DFT results

Ti2N in P42/mnm, interstitial F, under 1 bar of F2, if no compound forms / RPBE on rescaled r²SCAN geometries (remark: not checked against measurements; beyond the dilute limit, so only a formal value) / log10 of the fluorine solubility (atoms per host atom) at 100 °C 23.1 / log10 of the fluorine solubility (atoms per host atom) at 400 °C 11.0 / log10 of the fluorine solubility (atoms per host atom) at 800 °C 5.4
Mo3 cluster on Ta(110), lowest total energy among the structures sampled, no cluster-surface reaction / DFT-PBEsol (remark: the same calculation in r2SCAN+rVV10 missed its lab check) / per-atom dissociation energy of the supported cluster into isolated adatoms 0.43 eV / energy to remove one atom from the cluster as an isolated adatom 0.72 eV / per-atom energy with the bulk metal as zero 0.86 eV / cluster binding energy per atom with respect to atoms in vacuum (> 0 if bound) 6.26 eV
gas-phase dissociative ionization e⁻ + BH2(OMe) → BH(OMe)⁺ + H + 2 e⁻ / ωB97M-V//ωB97X-D3(BJ) (remark: not checked against measurements) / thermodynamic threshold energy at 0 K 10.69 eV
electron-induced loss of a singly charged hydrogen cation from gas-phase CH2Br2 leaving neutral CHBr2 and 2 free electrons / B2GP-PLYP-D3(BJ)//ωB97X-D3(BJ) (remark: this method's mean absolute error is over its lab check's limit) / thermodynamic threshold energy at 0 K 17.62 eV
a single Mo adatom on Re(0001) / transition-state theory on PBEsol with r²SCAN+rVV10's prefactor (remark: the same calculation in r2SCAN+rVV10 missed its lab check on barriers) / hop frequency per pathway in the easiest direction at 25 °C 6.6e+06 s⁻¹ / hop frequency per pathway in the easiest direction at 100 °C 8.8e+07 s⁻¹ / hop frequency per pathway in the easiest direction at 250 °C 1.7e+09 s⁻¹ / hop frequency per pathway in the easiest direction at 400 °C 8.5e+09 s⁻¹
a-In2O3, O atom (of a hydroxyl; neighbours In at 2.09 Å (which has 5 O), In at 2.40 Å (4 O), In at 2.49 Å (6 O); H at 0.982 Å; 0.98 Å from the defect) at interstitial H (charge -1; as a hydroxyl; nearest metals In at 2.7 Å, In at 2.8 Å, In at 2.9 Å, In at 3.0 Å and In at 3.1 Å) / DFT-r2SCAN (remark: such values missed their lab check; a learned potential made the glass; it may ionize in a larger cell; metals trap two of the electrons, and in HSE06 such forms are almost never as stable as charge +1; the sign means little, as η is near 1) / ¹⁷O quadrupole coupling C_Q (eQV_zz/h) -4.67 MHz / ηQ 0.82
initially clean W(110) with 10.6 Cl atoms added per nm², recoil ejection of Cl from the surface, chlorine at the very top of the slab, attached through 1 Cl–W bond, recoiling perpendicularly outward, 0 K, 0.85 nm² cell / r²SCAN molecular dynamics (remark: not checked against measurements; the fragment may still share charge with the slab where its flight was stopped) / estimated outward kinetic energy Ek retained by the chlorine atom after ejection by a recoil of 3.765 eV 0.17 eV
gas-phase DEA reaction SiH(OH)3 + e⁻ → Si(OH)3 + H⁻ / ωB97M-V//ωB97X-D3(BJ) (remark: not checked against measurements) / thermodynamic threshold energy at 0 K 3.39 eV
NH2/NH-terminated amorphous Si3N4 (4.3 NH2/nm², 4.3 NH/nm²), Mo(CO)6 adsorbed on a full inhibitor layer of pivalic acid (bound by tBuCOOH + NH2* → C5H9O2* + NH3; 3.4 per nm²), less one molecule per cell,, cell footprint 1.16 nm² / transition-state theory on r²SCAN+rVV10 (remark: not checked against measurements; one patch of a glass that a learned potential made; the slab has a lower form; with estimated vibrations) / molecular desorption activation energy from the local Arrhenius slope at 250 °C 0.47 eV / base-10 logarithm of the Arrhenius A factor for non-dissociative desorption in s⁻¹ at 250 °C 16.4 / log10 of the rate coefficient for molecular desorption in s⁻¹ at 150 °C 10.8 / log10 of the rate coefficient for molecular desorption in s⁻¹ at 250 °C 11.9 / log10 of the rate coefficient for molecular desorption in s⁻¹ at 350 °C 12.6
gas-phase dissociative ionization e⁻ + SnH3(OiPr) → SnH2(OiPr) + H⁺ + 2 e⁻ / B2GP-PLYP-D3(BJ)//ωB97X-D3(BJ) (remark: not checked against measurements) / thermodynamic threshold energy at 0 K 16.62 eV
OH-terminated amorphous SiO2 (4.1 OH nm⁻²), reaction [C4H9O3P]H* + MoF6 → [C4H9O3P]MoF5* + HF at a full inhibitor layer of butylphosphonic acid (bound by BuPO3H2 + OH* → PC4H10O3* + H2O; 3.4 per nm²), less one molecule per cell,, 1.45 nm² supercell, gas pressure 10 Pa / transition-state theory on optB88-vdW//r²SCAN+rVV10 (remark: not checked against measurements; a higher saddle may lie on the way; from a constrained structure, not a true saddle; one patch of a glass that a learned potential made; the products lie above the transition state; the separated products may be too high; the slab has a lower form; the top may be a constrained point on the way into the layer; with estimated vibrations) / log10 of the site-normalised net rate (s⁻¹) at 250 °C, parallel reactions not considered 1.4 / log10 of the site-normalised net rate (s⁻¹) at 400 °C, parallel reactions not considered 0.9 / log10 of the site-normalised net rate (s⁻¹) at 550 °C, parallel reactions not considered 0.6
Al-for-N substitution in a monoclinic HfO2(010) stack with TiN(001) electrodes on both sides, site 2.4 Å from the electrode's outer plane (interface 1), 5 Ti neighbours, 9.4×10¹³ /cm² / LAK (remark: one site in one model; the defect moves or rebonds away from this site; unstable Bader basins) / atoms-in-molecules (AIM) net charge on the aluminum atom 2.53 e
cyclo[C(CH2CH)CH(O)CHCHCHCH]_ads → cyclo[C(CHCH)CH(O)CHCHCHCH]_ads + H_ads at the ruthenium (10-11) surface / harmonic transition-state theory on rev-vdW-DF2 (remark: this method missed its lab check on barriers) / lg(k_fwd/s⁻¹) at 200 °C 10.9 / lg(k_fwd/s⁻¹) at 300 °C 11.3 / lg(k_fwd/s⁻¹) at 400 °C 11.6 / log10 of the backward rate constant in site⁻¹ s⁻¹ at 300 °C and unit coverages 4.8
pyridine adsorbed on amorphous HfO2 with 6.7 F per nm², molecular adsorption, coverage 0.84 nm⁻² / r²SCAN+rVV10 (remark: not checked against measurements; one small patch, and a learned potential made the glass; the surface is metastable, as it has a lower form) / binding energy to the surface (negative if bound) -1.68 eV
Al self-diffusion along the Σ13 (510)[001] symmetric tilt grain boundary in fcc Al / RPBE (remark: the same calculation in r2SCAN missed its lab check) / Evf of Al 0.23 eV / aluminum self-interstitial formation energy 0.15 eV
gas-phase reaction BCl3(NH3) → BCl3 + NH3 / a collision-limit estimate on PBE0-D3(BJ) (remark: not checked against measurements) / log10 of the upper limit to the high-pressure-limit rate constant (s⁻¹) at 200 °C 6.3 / log10 of the upper limit to the high-pressure-limit rate constant (s⁻¹) at 300 °C 8.3 / log10 of the upper limit to the high-pressure-limit rate constant (s⁻¹) at 400 °C 9.6
(001)-oriented ferroelectric KNbO3 film (P4mm) sandwiched between short-circuited ruthenium-terminated RuAl(001) electrodes, abrupt interfaces, CsCl-type RuAl strained to match a single-domain, KO-terminated film of 17 cation planes / LDA on r²SCAN+rVV10 geometries (remark: not checked against measurements; the electrode is strained by up to 5.8%; sensitive to the k-mesh; carriers spilled into the film in r2SCAN+rVV10, so barriers and fields reflect a pinned band edge, not the interface) / out-of-plane E-field in the film (negative if depolarizing) -1.2 MV/cm
Ru(tmm) adsorbed on Al-terminated RuAl(100), tmm: trimethylenemethane / optB88-vdW//rev-vdW-DF2 (remark: the same calculation in rev-vdW-DF2 missed its lab check) / energy of formation from Ru(s), CH4(g) and H2(g) 3.89 eV
gas-phase release of a singly charged chlorine cation from AlCl2(AsH3)⁺ to form AlCl(AsH3) / ωB97M-V//ωB97X-D3(BJ) (remark: not checked against measurements) / E_diss at 0 K 9.89 eV
hydroxylated (010) face of beta-Ga2O3, originally bearing 5.8 terminal and 5.8 bridging OH per square nanometer, of which 11.6 per square nanometer are replaced by bromine, simulation cell with a 1.37 nm² cross-section parallel to the surface / r²SCAN+rVV10 (remark: a rebuilt layer, which a real surface needn't reach) / ⟨q_Bader⟩, added Br, CN_Ga = 1 -0.49 e / ⟨d(Br–Ga)⟩ for added Br bonded to 1 Ga 2.283 Å
a regular Si-N bond near the interface of nitrided SiO2 on Si(001), 1.5 Å into the amorphous SiO2 from interface 1, total charge 0, reaction: Si-N + HF → Si-F + H-N / RPBE (remark: one path at one site in one model; may include a change elsewhere in the stack; not checked against measurements) / formation energy of the initial state from the neutral site and gas-phase HF 0.81 eV / ETS relative to neutral site + HF(g) 1.38 eV / final-state energy, EFS, with the bare neutral site and HF in the gas phase as the energy zero 0.26 eV
H⁻ formation from gas-phase SiH2(SH)⁻ by neutral loss of SiH(SH) / ωB97M-V//ωB97X-D3(BJ) (remark: not checked against measurements) / E_diss at 0 K 3.18 eV
Ta3Be2 in P4/mbm, #127, cell and coordinates from the r²SCAN meta-GGA / LAK + Boltzmann transport with a constant mean free path (remark: the same calculation in r2SCAN missed its lab check) / 1/(e·abs(mean RH)) at 295 K 4.61 ×10²² cm⁻³ / Hall mobility μH at 295 K per nanometer of mean free path 1.43 cm² V⁻¹ s⁻¹
amorphous InGaZnO_x (In/Ga/Zn molar ratio 1/1/4), Zn atom (bonded to 5 O; 3.94 Å from the defect) at interstitial H (charge -1; as a hydroxyl; nearest metals Zn at 2.2 Å, Zn at 2.4 Å, Zn at 2.4 Å, Ga at 2.6 Å and In at 2.9 Å) / HSE06 on r²SCAN geometries (remark: such values missed their lab check; a learned potential made the glass; it may ionize in a larger cell; metals trap two of the electrons, and in HSE06 such forms are almost never as stable as charge +1) / ⁶⁷Zn NMR quadrupolar coupling parameter C_Q -27.1 MHz
H2S adsorbed on the clean Ni(111) surface, coverage 1.20 per nm², reacted: split into S (on Ni) and 2 × H (on Ni), 2 S-H bonds opened / vdW-DF2 (remark: the same calculation in r2SCAN+rVV10 missed its lab check; other products may be lower) / reactive chemisorption energy, gas-phase reference (negative = exothermic) -1.97 eV
cubic BAs in F-43m, vacancy on As's site, charge +1, no free-carrier scattering, 1e20 defects/cm³ / PBEsol (partly with r²SCAN force constants) + T-matrix and Boltzmann transport (remark: the same calculation in r2SCAN missed its lab check on dopants that give free carriers; from a small supercell, whose images affect the defect strongly; a lower structure may have been missed; this charge state may not be the stable one) / κ_lat(200 K) 125 W/m-K / κ_lat(400 K) 77.3 W/m-K / κ_lat(600 K) 61.4 W/m-K
pseudomorphic Ni on Os(0001), 3 monolayers / r²SCAN+rVV10 / WF 4.37 eV / shortest bond from the contact layer to a substrate Os atom 2.56 Å / net atomic charge from Bader analysis, per first-layer atom 0.03 e / unsigned Hirshfeld spin moment per atom in the outermost layer 0.89 μB / d-band centre of the outermost atomic layer, referenced to the Fermi energy -1.59 eV
Si(100)-(2×1), with one H on each dimer atom, HfCl4 adsorbed on a full inhibitor layer of butylphosphonic acid (bound by BuPO3H2 + H* → PC4H10O3* + H2; 5.1 per nm²), less one molecule per cell,, 1.18 nm² cell / transition-state theory on HSE06-D3(BJ)//r²SCAN+rVV10 (remark: not checked against measurements; with estimated vibrations) / molecular desorption activation energy from the local Arrhenius slope at 250 °C 1.04 eV / log10 of the rate coefficient for molecular desorption in s⁻¹ at 150 °C 5.0 / log10 of the rate coefficient for molecular desorption in s⁻¹ at 250 °C 7.4 / log10 of the rate coefficient for molecular desorption in s⁻¹ at 350 °C 9.0
amorphous InGaZnO_x (In/Ga/Zn molar ratio 2/2/1), Zn atom (bonded to 5 O at 1.97 to 2.30 Å), quenched structure 4, no defects / HSE06 on r²SCAN geometries (remark: such values missed their lab check; a learned potential made the glass) / ⁶⁷Zn NMR quadrupolar coupling parameter C_Q 18.3 MHz
Mo(110)-(2×1) with 0.5 ML of O in threefold hollow sites, surface Mo atom (bonded to 2 O and 10 Mo, and to N of the adsorbate; 1.0 Å below the adsorbate-free surface's top heavy atom) beside the adsorbed product of the step Ti(NMe2)4 → Ti(NMe2)3* + NMe2*, surface concentration Γ = 0.89 nm⁻² / PBEsol ΔSCF on r²SCAN+rVV10 geometries (remark: its lab check passed, but had no case like this; the product may have lower forms) / Mo 3d5/2 binding energy (referenced to the Fermi level, calibrated to one measured line) 228.35 eV / XPS chemical shift of Mo 3d5/2 from the substrate component 0.45 eV
InGaZnO4 in P2/m, Zn on Ga's site next to a vacancy of O, Ga and Zn ordered in rows, charge +1, on the O site with 2 Ga at 1.88 to 2.15 Å and 2 Zn at 1.97 Å, atom: Zn with 4 O at 1.92 to 2.13 Å, 2.2 Å from the defect / DFT-r2SCAN / ground-state Bader charge of Zn 1.28 e / Δq_Bader(Zn) relative to the pristine bulk -0.05 e
oxygen vacancy with 2 incorporated hydrogen atoms near the interface of amorphous HfO2 on amorphous InGa3Zn2O8, at a depth of 0.1 Å in amorphous HfO2 from interface 2 / DFT-r2SCAN (remark: one site in one model; not checked against measurements) / −ΔE for the capture of 2 free H atoms, with q = 0 before and after capture 4.21 eV